First-principles data

DFT (r2SCAN) gives monoclinic Sr2OClF in C2/m, monoclinic a hole mass (along b) of 3.3 m_e and a hole mass (along a) of 27 m_e.

DFT (r2SCAN) predicts that rhombohedral Rb2MgPu3O12 in R-3m, rhombohedral has a hole mass (in the ab plane) of 12 m_e.